DFT results

With DFT (r2SCAN), we obtain for CeAgAs2 (P4/nmm) a N(E_F) of 0.87 per eV per atom.
Calculations on Ca₂Pd₃Sn (No. 166) with DFT (r2SCAN) yield a N(E_F) of 0.26 per eV per atom.
With DFT (r2SCAN), we obtain for HfNbZn₆ (No. 123) a N(E_F) of 0.45 per eV per atom.
With DFT (r2SCAN), we obtain for Sc₂Pt₄InSi (No. 38) a N(E_F) of 0.24 per eV per atom.